Computed values

## WAl₃ in Pmm2, neutral tungsten monovacancy, 32-atom supercell, W-rich conditions
optB88-vdW results
remark: doubtful: it includes the strain energy of another functional's geometry
defect formation energy: 1.05 eV

## Ge₄Si₁₁C in Cm, neutral silicon monovacancy (site 3 of 11), 32-atom supercell, elemental reference states
HSE06 results
remark: doubtful: it includes the strain energy of another functional's geometry
defect formation energy: 2.29 eV

## Cd₂HgS₃ in P6₃mc, neutral sulfur-on-mercury antisite, 36-atom supercell, elemental reference states
HSE06 results
remark: doubtful: it includes the strain energy of another functional's geometry
defect formation energy: 2.32 eV

## HfZr₅N₆ in P6̄m2, neutral nitrogen monovacancy (site 1 of 3), 48-atom supercell, elemental reference states
PBEsol results
defect formation energy: 3.57 eV

## PdAgF₄ in P2₁/c, neutral palladium-on-silver antisite, 24-atom supercell, elemental reference states
r2SCAN+SOC results
remark: doubtful: it includes the strain energy of another functional's geometry
defect formation energy: 0.73 eV

## TiTaAl₄ in I4̄m2, neutral aluminum monovacancy (next to 8 Al and 4 Ta), 24-atom supercell, elemental reference states
PET-OMAD-S (machine-learned potential) results
defect formation energy: 1.73 eV

## Ti₁₀Ge₃Si₃ in P6̄2m, neutral titanium monovacancy (5-fold site), 32-atom supercell, elemental reference states
PBEsol results
defect formation energy: 3.41 eV

## TiMn₂ in Fd3̄m, neutral manganese monovacancy, 24-atom supercell, Mn-rich conditions
PBEsol results
defect formation energy: 2.32 eV